With ωB97M-V/SMD//B3LYP-D4 with no outer waters, we obtain for Ce(H₂PO₄)(H₂O)₇²⁺ (aq) (square antiprismatic, doublet, ligand bound by 1 phosphoryl O, protonated at phosphoryl O ×2; ligand, in any protonation state: phosphate) a Wiberg bond order from Ce to the ligand's phosphoryl O of 0.51, a min. Ce–O(aqua) Wiberg bond order (WBO) of 0.25 and a greatest Ce–O_w Wiberg index among the water ligands of 0.32.